Computed values

| formula | space group | functional | result |
|---|---|---|---|
| CsFeF3 | C2/c | PBEsol+DMFT at 600 K, paramagnetic | largest instantaneous local moment along one axis by DMFT 3.94 μB; paramagnet's largest lasting local moment along one axis by DMFT 3.93 μB; gap of the paramagnet by DMFT 5.1 eV |
| pyrochlore Lu2V2O7 | Fd-3m | r2SCAN+DMFT at 600 K, paramagnetic | largest instantaneous local moment along one axis by DMFT 1.50 μB; paramagnet's largest lasting local moment along one axis by DMFT 0.98 μB |
| Na2Ni3(PO4)2(OH)2 | C2/m | r2SCAN+DMFT at 600 K, paramagnetic | largest instantaneous local moment along one axis by DMFT 1.91 μB; paramagnet's largest lasting local moment along one axis by DMFT 1.89 μB; gap of the paramagnet by DMFT 6.5 eV |
| Li3MnSbO6 | C2 | PBEsol+DMFT at 600 K, paramagnetic | largest instantaneous local moment along one axis by DMFT 3.19 μB; paramagnet's largest lasting local moment along one axis by DMFT 2.99 μB; paramagnet's gap by DMFT 2.7 eV |
| Mn3WO6 | R-3 | PBEsol+DMFT at 600 K, paramagnetic | largest instantaneous local moment along one axis by DMFT 4.85 μB; paramagnet's largest lasting local moment along one axis by DMFT 4.83 μB; gap of the paramagnet by DMFT 2.88 eV |
| SrRuO4 | I41/a | r2SCAN+DMFT at 600 K, paramagnetic | largest instantaneous local moment along one axis by DMFT 1.94 μB; paramagnet's largest lasting local moment along one axis by DMFT 1.27 μB |
| SrMn2F6 | P-31m | PBEsol+DMFT at 600 K, paramagnetic | largest instantaneous local moment along one axis by DMFT 4.93 μB; paramagnet's largest lasting local moment along one axis by DMFT 4.92 μB; gap of the paramagnet by DMFT 6.63 eV |
| Fe9O10 | P-1 | PBEsol+DMFT at 600 K, paramagnetic | largest instantaneous local moment along one axis by DMFT 4.79 μB; paramagnet's largest lasting local moment along one axis by DMFT 4.77 μB |